[DFT-PBEsol] Se5Sn6Te (P-3m1, #164): formation energy from the elements = -0.42 eV/atom